Calculated properties

Within LAK on r²SCAN geometries, anatase TiO2 (I41/amd) with H at 0.781% of the O positions and a dopant density of 4.6 × 10²⁰ /cm³ (periodic dopants in charge state q = 0, undoped lattice parameters from r2SCAN, w/o SOC) (remark: the same calculation in HSE06 missed its lab check) is found to have a Fermi energy referenced to the VBM of 2.980 eV, an optical effective mass of the conduction electrons of 0.848 mₑ and a Drude plasma frequency of 0.862 eV.

Within r2SCAN, In-site-doped In2O3 (Ia-3) with [Ti]/([Ti] + [In]) = 1.56% (4.8×10²⁰ cm⁻³) (periodically repeated neutral dopants, site with 6 O neighbors and point symmetry 2, r2SCAN lattice constants of the pristine host, no SOC) (remark: the same calculation in HSE06 missed its lab check; another form is close in energy, and other methods may prefer it) is found to have a Fermi energy referenced to the VBM of 2.503 eV, an increase in the optical gap ΔE_g,opt of 0.865 eV, an optical effective mass of the conduction electrons of 0.338 mₑ and a Drude plasma frequency of 1.39 eV.

Cl_O-doped rutile-type GeO2 (P42/mnm) at 2.08% O-site occupancy (1.5×10^21 cm^-3) (periodic dopants in charge state q = 0, undoped lattice parameters from r2SCAN, w/o SOC) was studied in LAK on r²SCAN geometries (remark: the same calculation in HSE06 missed its lab check), where its Fermi energy referenced to the VBM equals 4.098 eV, its increase in the optical gap ΔE_g,opt equals 1.467 eV, its optical effective mass of the conduction electrons equals 0.494 mₑ and its Drude plasma frequency equals 2.04 eV.

Within r2SCAN, Si-doped InAlP2 (P-4m2, 3.12% of Al sites substituted, 3.4×10²⁰ cm⁻³) (ordered alloy, periodic dopants in charge state q = 0, undoped lattice parameters from r2SCAN, w/o SOC) (remark: the same calculation in HSE06 missed its lab check; the sampled k-points may miss some valleys) is found to have a Fermi energy referenced to the VBM of 2.050 eV, an optical effective mass of the conduction electrons of 0.460 mₑ and a Drude plasma frequency of 1.01 eV.

MgZnO2 (Pmc21) with 3.12% of the O sites occupied by F (1.3×10²¹ cm⁻³) (ordered alloy, periodic array of neutral dopants, site beside 2 Mg and 2 Zn, at the undoped r2SCAN lattice, site symmetry m, no spin-orbit coupling) was studied in TASK on r²SCAN geometries (remark: the same calculation in HSE06 missed its lab check; another form is close in energy, and other methods may prefer it), where its Fermi energy referenced to the VBM equals 4.633 eV, its increase in the optical gap ΔE_g,opt equals 0.866 eV, its optical effective mass of the conduction electrons equals 0.526 mₑ and its Drude plasma frequency equals 1.86 eV.

Si-doped GaAlAs2 (P-4m2, 3.12% of Al sites substituted, 3.4×10²⁰ cm⁻³) (ordered alloy, periodic dopants in charge state q = 0, undoped lattice parameters from r2SCAN, w/o SOC) was studied in r2SCAN (remark: the same calculation in HSE06 missed its lab check; the sampled k-points may miss some valleys), where its Fermi energy referenced to the VBM equals 1.780 eV, its increase in the optical gap ΔE_g,opt equals 0.287 eV, its optical effective mass of the conduction electrons equals 0.278 mₑ and its Drude plasma frequency equals 1.30 eV.

Within LAK on r²SCAN geometries, InGaZnO4:W (R3m) at a doping concentration of 7.7×10²⁰ cm⁻³ (6.25% of Ga replaced) (Ga and Zn in different layers, q = 0 dopant with periodic images, r2SCAN lattice of the undoped host, site point group 3m, no SOC) (remark: the same calculation in HSE06 missed its lab check; another form is close in energy, and other methods may prefer it) is found to have a Fermi energy referenced to the VBM of 2.971 eV, an increase in the optical gap ΔE_g,opt of 0.997 eV, an optical effective mass of the conduction electrons of 0.401 mₑ and a Drude plasma frequency of 1.62 eV.

Sn-substituted BP (F-43m, B-site dopant fraction 3.12%, dopant concentration 1.3×10²¹ cm⁻³) (periodic dopants in charge state q = 0, undoped lattice parameters from r2SCAN, w/o SOC) was studied in TASK on r²SCAN geometries (remark: the same calculation in HSE06 missed its lab check), where its Fermi energy referenced to the VBM equals 1.599 eV, its optical effective mass of the conduction electrons equals 0.386 mₑ and its Drude plasma frequency equals 2.19 eV.